{"compound": "SnZnSb2", "space_group": "#122", "system": "Fe_Sn defect, on 1 of 8 sublattice sites", "method": "SevenNet-0 (machine-learned potential)", "substitution energy [eV]": 1.60}
{"compound": "Sc2Ni12P7", "space_group": "P-6", "system": "Hf substituting for Sc (15-fold site), 1 in 4", "method": "DFT-PBEsol", "substitution energy [eV]": 0.54}
{"compound": "D019 Co3W", "system": "Ti_W defect, on 1 of 6 sublattice sites", "method": "BLYP", "remark": "doubtful: it includes the strain energy of another functional's geometry", "substitution energy [eV]": -0.93}
{"compound": "Bi2Rh3S2", "space_group": "#199", "system": "P_S defect, on 1 of 8 sublattice sites", "method": "PET-OMAD-S (machine-learned potential)", "substitution energy [eV]": 0.31}
{"compound": "ScAg3Zn2", "space_group": "P63/mmc", "system": "Hf substituting for Sc, 1 in 6", "method": "DFT-PBEsol", "substitution energy [eV]": 0.85}
{"compound": "Cs3GaP2", "space_group": "P21/c", "system": "Si substituting for Ga (site 1 of 2), 1 in 8", "method": "DFT-PBEsol", "substitution energy [eV]": 0.39}
{"compound": "Al3Rh2Ru", "space_group": "#123", "system": "Pb_Al defect (8-fold site), on 1 of 12 sublattice sites", "method": "DFT-r2SCAN", "substitution energy [eV]": 3.62}
{"compound": "Cu3CaSe3", "space_group": "#148", "system": "Pb_Ca defect, on 1 of 4 sublattice sites", "method": "DFT-PBEsol", "substitution energy [eV]": 3.19}